First-principles data

DFT-PBEsol gives TbAg2Ga (space group Fm-3m) (-0.8% uniaxial strain along [001]) a magnetization M of 1.48 μB per atom.
PBE+U gives V2AgLiO6 (space group C2/c) a magnetization M of 0.00 μB per atom.
DFT-PBEsol gives Al2CoNb (space group P4/mmm) (FM) a magnetization M of 0.11 μB per atom.
DFT-PBEsol gives FeCaO2 (space group P4/mmm) (cell parameters taken from CaCuO2) a magnetization M of 0.74 μB per atom.